[HSE06+D3] WO2(SO4) (P21/c): net spin moment = 0.00 μB/atom
[r2SCAN+rVV10] In8AuRb3 (I-4m2): net spin moment = 0.00 μB/atom
[PBE0] Zr4Sr23GeO32 (Cm): net spin moment = 0.00 μB/atom
[r2SCAN] YPt4Cu6Au2 (Immm): net spin moment = 0.00 μB/atom